At the r2SCAN with a full core hole level, an O atom (neighbours Ga at 1.84 Å (which has 4 O), Ga at 1.96 Å (5 O), In at 2.11 Å (5 O); 2.43 Å from the defect) at an O vacancy (charge +2; the missing O was bonded to 1 In, 1 Ga and 1 Zn; nearest metals In at 2.5 Å, Zn at 2.7 Å, Ga at 2.8 Å, Zn at 3.0 Å and In at 3.1 Å) in amorphous InGaZnO4 of low density (5.24 g/cm³) (1 eV broadening, energy scale calibrated to ZnO's measured peak) (remark: such values missed their lab check; a learned potential made the glass) shows an O K-edge absorption threshold (taken at a cross-section of 0.25 Mb) of 532.21 eV, an E_centroid (O K-edge XAS, 528–548 eV) of 538.63 eV, a photon energy of the 1st of 4 absorption maxima at the oxygen K edge of 534.9 eV, an O K-edge photoabsorption peak location (no. 2 of 4) of 538.8 eV, an energy of the 3rd of 4 peaks in the O K-edge XAS spectrum of 542.4 eV and an O K-edge XANES peak energy (peak 4 of 4) of 545.5 eV.